At the optB86b-vdW level, HfSeS (#156) shows a V/N of 23.5 Å³/atom. At the r2SCAN+rVV10, against HSE06's band edges level, C_N in antimony(III) azide (#2) shows an energy of the defect's acceptor level (E_VBM = 0) of 1.05 eV and an energy separation between the deepest defect level and the nearest band edge of 1.05 eV. According to r2SCAN meta-GGA, Sr23LuZr4O32 (#65) has a compression modulus of 88 GPa. According to DFT-LDA, Ta2AlC (#194) has a density ρ of 12.03 g/cc, a signed distance to the hull of all other phases (positive above) of -12 meV per atom and an electronic density of states at the Fermi level N(E_F) of 0.34 per eV per atom. When Ta2AlC (P63/mmc) is measured, the density is 11.82 g/cm³ (theoretical density from lattice parameters). At the HSE06 hybrid DFT level, cubic strontium tin oxide (remark: or more) shows a smallest HSE06 direct gap between the first and second conduction bands near the band edge of 3 eV. At the HSE06 hybrid DFT level, barium gallate (#14) shows a calculated direct gap E_g^dir of 5.03 eV. At the r2SCAN meta-GGA level, the (11-23) surface of LaMgAl4 (P6/mmm) shows a workfunction of 3.68 eV. According to r2SCAN meta-GGA, ferrous dititanate (#15) has a density ρ of 4.54 g/cc, a signed distance to the hull of all other phases (positive above) of 29 meV per atom and a cohesive energy of the solid of 6.35 eV atom⁻¹.